DFT results

| crystal | method | r(Hf–F) of the reacting bond in the first reactant [Å] | Mayer bond index for the Hf-F bond that reacts in the first reactant | Hf Hirshfeld charge (first reactant) [e] | Zn–C interatomic distance for the bond undergoing reaction in the second reactant [Å] | BO_Mayer(Zn–C) of the reacting bond in reactant 2 | net atomic charge of Zn in the second reactant from Hirshfeld analysis [e] |
|---|---|---|---|---|---|---|---|
| the gas-phase ligand exchange Hf(C2H5)2F2 + Zn(C2H5)2 → Hf(C2H5)3F + Zn(C2H5)F | ωB97X-D3(BJ) | 1.92 | 0.98 | 0.86 | 1.96 | 0.97 | 0.48 |